{"compound": "clean W(110)", "system": "ordered monolayer of the amine C12H27N (R-NH2 → RNH2*, R = dodecyl), 4.72 molecules/nm², 1 per cell", "method": "optB88-vdW on rev-vdW-DF2 geometries", "remark": "not checked against measurements; noisy by about 0.05 eV", "work function Φ of the uncoated substrate [eV]": 5.07}
{"compound": "α-quartz SiO2(0001) slab with 4.9 HBr adsorbed per nm² of its initially bare, Si–O–Si-bridged face", "system": "reaction HBr(g) → HBr(surface, split or whole), cell area 1.44 nm²", "method": "r²SCAN+rVV10", "remark": "not checked against measurements; a rebuilt layer, which a real surface needn't reach", "ΔE_r averaged over coverage from 0 to this value [eV]": -0.74, "average ΔE of reaction over the coverage range from 3.5 per nm² to the present coverage [eV]": -0.82}
{"compound": "β-Si3N4(0001) with a mixed termination of 6.0 NH2 nm⁻² and 6.0 NH nm⁻²", "system": "etch step (*N)2(*NH)SiCl + HF(g) → (*N)2(*NH)SiF + HCl(g) (HF replacing Cl), in-plane cell area of 1.50 nm²", "method": "r²SCAN+rVV10", "length of the new silicon–fluorine bond in the reaction product [Å]": 1.61}
{"compound": "gaseous Cu(OMe)⁻", "system": "doublet, anion of: methoxocopper", "method": "ωB97X-D3(BJ)", "Hirshfeld charge of the copper atom [e]": -0.37, "Hirshfeld charge of the OMe group [e]": -0.63, "spin population (Hirshfeld) of the copper atom": 0.93, "Hirshfeld spin population of the methoxide ligand": 0.07}
{"compound": "amorphous In2O3", "system": "In atom (bonded to 5 O at 2.07 to 2.24 Å), pristine, quenched model 3", "method": "r²SCAN with semicore states", "remark": "such values missed their lab check, which had only other elements; a learned potential made the glass", "C_Q(¹¹⁵In) [MHz]": 346}
{"compound": "TiN(100)-supported In_4 cluster (bare support)", "system": "putative global minimum, unreacted with the surface", "method": "RPBE", "remark": "the same calculation in r2SCAN+rVV10 missed its lab check", "average adatom–adatom binding energy per atom of the cluster, isolated-adatom reference (positive = attractive) [eV]": 0.56, "E_bind per atom, free-atom reference (positive = stable) [eV]": 1.69, "dissociation energy into adsorbed 2-atom and 2-atom clusters [eV]": 0.83}
{"compound": "gaseous Co(SiCl3)⁻", "system": "quartet, anion of: (trichlorosilyl)cobalt", "method": "ωB97X-D3(BJ)", "remark": "a ground state's spin is unsure", "Hirshfeld charge of the cobalt atom [e]": -0.34, "Hirshfeld charge on the trichlorosilyl ligand [e]": -0.66, "spin population (Hirshfeld) of the cobalt atom": 2.89, "Hirshfeld spin population on the trichlorosilyl ligand": 0.11}
{"compound": "elementary step CH2CHCHO* + O* → CHCHCHO* + OH* on Cu(111)", "method": "harmonic transition-state theory on rev-vdW-DF2", "remark": "this method missed its lab check on barriers", "log10 k_fwd (s⁻¹ per site, unit coverages) at 200 °C": 4.0, "log10 k_fwd (s⁻¹ per site, unit coverages) at 300 °C": 5.6, "log10 k_fwd (s⁻¹ per site, unit coverages) at 400 °C": 6.8, "log10(k_rev/s⁻¹) at 300 °C, per site at unit coverages": 4.6}
{"compound": "clean Mo(110)", "system": "Si atom (in SiH3; bonded to 3 H, and to 3 Mo of the surface) of the adsorbed product of the step SiH4 → SiH3* + H*, adsorption density 0.89 nm⁻²", "method": "r²SCAN ΔSCF on r²SCAN+rVV10 geometries", "remark": "not checked against measurements; the product may have lower forms", "ΔBE(Si 2p3/2) vs. Si bonded to 4 H in gas-phase SiH4, after adding the work function Φ of the adsorbate-free surface [eV]": -2.77, "initial-state Si 2p3/2 binding energy shift (vs. Si bound to 4 H in gaseous SiH4, work function of the adsorbate-free surface added) [eV]": 1.00, "core-hole screening part of ΔE_B(Si 2p3/2) relative to Si coordinated by 4 H in SiH4(g), with the adsorbate-free work function Φ added [eV]": -3.77}
{"compound": "low-density a-InGaZnO4 (ρ = 5.53 g/cm³)", "system": "O atom (bonded to 1 In, 1 Ga and 1 Zn; 3.15 Å from the defect) at an O vacancy (charge 0; the missing O was bonded to 1 In, 1 Ga and 2 Zn; nearest metals Ga at 1.6 Å, Zn at 1.8 Å, In at 2.2 Å, Zn at 2.6 Å and Ga at 3.5 Å)", "method": "r2SCAN", "remark": "not checked against measurements; a learned potential made the glass; with the core hole its sign may differ", "O 1s XPS binding energy shift (initial-state approximation) referenced to the mean of all O sites in the defect-free film [eV]": 0.00, "O 1s binding energy shift in the initial-state approximation, relative to the same atom without the defect [eV]": 0.02}
{"compound": "otherwise clean silicon(001)-2×1 with one carbon atom in the nearest like top site not bonded to the site", "system": "reaction SiH3* → SiH2* + H* (decomposition of an adsorbed fragment; the group's H moves to a surface Si atom that is three or more bonds from its site, and its Si atom bonds to a surface Si atom that is bonded to its site) at the two atoms of one dimer (Si-SiH3 and Si-H), surface supercell of 2.36 nm²", "method": "transition-state theory on HSE06-D3(BJ)//r²SCAN+rVV10", "remark": "r2SCAN+rVV10 missed its lab check on barriers; a bare dimer is flat rather than buckled in some state; a lower path may exist; a spin crossing wasn't calculated; a structure isn't fully relaxed; its electronic state is in doubt", "log10 of the rate coefficient for crossing the barrier, in s⁻¹, at 400 °C": 4.4, "log10 of the rate coefficient for crossing the barrier, in s⁻¹, at 600 °C": 6.2, "log10 of the rate coefficient for crossing the barrier, in s⁻¹, at 800 °C": 7.4, "log10 of the rate coefficient for crossing the barrier, in s⁻¹, at 1000 °C": 8.2}
{"compound": "otherwise clean germanium (001)-(2×1) surface", "system": "reaction PH2* → PH* + H* (decomposition of an adsorbed fragment; the group's H moves to a surface Ge atom that is two bonds from its site, and its P atom bonds to a surface Ge atom that is two bonds from its site) at the two atoms of one dimer (Ge-PH2 and Ge-H), surface supercell of 2.56 nm²", "method": "transition-state theory on RPBE//r²SCAN+rVV10", "remark": "r2SCAN+rVV10 missed its lab check on barriers; a bare dimer is flat rather than buckled in some state; a spin crossing wasn't calculated", "log10 of the rate coefficient for crossing the barrier, in s⁻¹, at 300 °C": 1.1, "log10 of the rate coefficient for crossing the barrier, in s⁻¹, at 400 °C": 2.8, "log10 of the rate coefficient for crossing the barrier, in s⁻¹, at 500 °C": 4.1}
{"compound": "In-Ga-O in the amorphous phase (In:Ga at. ratio 1:1)", "system": "O atom (bonded to 2 In and 1 Ga; 3.66 Å from the defect) at interstitial H (charge +1; as a hydroxyl; nearest metals Ga at 2.5 Å, Ga at 2.6 Å, In at 2.7 Å, In at 3.0 Å and In at 3.0 Å)", "method": "HSE06 on r²SCAN geometries", "remark": "such values missed their lab check; a learned potential made the glass", "oxygen-17 quadrupolar coupling C_Q [MHz]": 4.94}
{"compound": "reaction cyclo[C(CH(CH3)2)CHCHC(CH3)(O)CHCH]* → cymene* + O* on Ru(10-15)", "system": "cymene: p-cymene", "method": "rev-vdW-DF2", "remark": "this method missed its lab check", "energy barrier for the surface reaction from the adsorbed initial state [eV]": 0.20}
{"compound": "aqueous [In(C2H4N4)(H2O)5]³⁺", "system": "octahedral, singlet, ligand bound by 1 ring N, protonated at ring N; ligand, in any protonation state: 3-amino-1,2,4-triazole", "method": "ωB97M-V/SMD//B3LYP-D4 with no outer waters", "q_IAO(In) [e]": 1.69, "intrinsic atomic orbital charge on the 3-amino-1,2,4-triazole ligand [e]": 0.38, "average H2O ligand charge (IAO) [e]": 0.19, "maximum hydrogen IAO charge [e]": 0.450}
{"compound": "wurtzite GaN with Zn on 12.5% of the cation sites and W on 4.17% of the cation sites", "system": "stress-free, one quasi-random Ga40Zn6W2N48 cell", "method": "r2SCAN", "remark": "not checked against measurements", "open-circuit LA velocity along c, v_L^D [km/s]": 7.43}